Q: What does GGA-PBEsol give for Ga3Co2Fe [No. 123]?
A: The magnetic moment is 0.03 μB/atom.

Task: estimate the MS2 result for Al3Fe2Ca [No. 123].
Answer: magnetic moment 0.69 μB/atom

Q: What does GGA-PBEsol give for B19 AuTi [No. 51] (biaxially strained by -1% in the (100) plane)?
A: The magnetic moment is 0.22 μB/atom.

Q: What does HISS give for AgTiF6 [No. 2] (biaxially strained by +1.5% in the (001) plane)?
A: The magnetic moment is 0.12 μB/atom.

Task: estimate the HSE result for CoSn [P21/m] (on the lattice of AuSn).
Answer: magnetic moment 0.96 μB/atom

Task: estimate the GGA-PBEsol result for TiV4O8 [No. 12] (at the lattice parameters of Al4TiO8).
Answer: magnetic moment 0.61 μB/atom

Q: What does r²SCAN give for Al2Ru7 [No. 164] (at the lattice parameters of Fe7Al2)?
A: The magnetic moment is 0.22 μB/atom.

Q: What does r²SCAN give for Pt2Co3Rh [No. 10]?
A: The magnetic moment is 1.37 μB/atom.

Q: What does DFT-LDA give for Al6Ga2Fe [No. 189]?
A: The magnetic moment is 0.04 μB/atom.

Q: What does r²SCAN give for SnMn3Sc2 [No. 12]?
A: The magnetic moment is 1.70 μB/atom.

Task: estimate the HSE result for Ni2FeTa [No. 139].
Answer: magnetic moment 0.69 μB/atom

Task: estimate the r²SCAN result for EuNi3 [R-3m].
Answer: magnetic moment 1.51 μB/atom